Q: What does DFT (r2SCAN) give for Mg$_{2}$RuSn (F$\bar{4}$3m, no. 216)?
A: The net magnetic moment μ is 0.00 Bohr magnetons per atom.

Q: What does LDA against the same structure give for BeCN$_{2}$ (I$\bar{4}$m2, no. 119) (compare: structure)?
A: The relative energy ΔE$_{LDA}$ with respect to the trial's reported lower-energy structure is 161 meV atom⁻¹.

Task: estimate the r2SCAN+U result for Li4GaCr3O8 (P2/m).
Answer: E$_{f}$ -2.37 eV per atom

Q: What does DFT (r2SCAN) give for RaSrZrO$_{4}$ (C2/m, no. 12)?
A: The density ρ is 6.66 g/cc and the crystal binding energy relative to isolated atoms is 6.20 eV per atom.

Task: estimate the DFT (r2SCAN) result for CuNi$_{2}$O$_{2}$(BO$_{3}$) (P2/m, no. 10).
Answer: maximum on-site magnetic moment 1.66 Bohr magnetons, μ_0M_s 0.26 T, absolute value of the spin polarization at E$_{F}$ 61 % and E(lowest non-FM order) − E(FM) -18 meV per magnetic atom

Task: estimate the DFT (r2SCAN) result for Ti$_{3}$Pt$_{3}$ZnSb$_{2}$ (P3m1, no. 156).
Answer: net magnetic moment μ 0.00 Bohr magnetons per atom

Task: estimate the r2SCAN+rVV10 result for La$_{3}$NbSb$_{5}$ (P6$_{3}$/mcm, no. 193).
Answer: density ρ 7.47 g/cc, formation energy ΔE$_{cp}$ relative to the most competing phases 42 meV atom⁻¹, crystal binding energy relative to isolated atoms 4.80 eV per atom and density of states at the Fermi level 0.42 per eV per atom

Q: What does r2SCAN+rVV10 give for NaCrCl3 (Cc)?
A: The density ρ is 2.73 g/cc, the formation energy ΔE$_{cp}$ relative to the most competing phases is 30 meV atom⁻¹ and the crystal binding energy relative to isolated atoms is 3.46 eV per atom.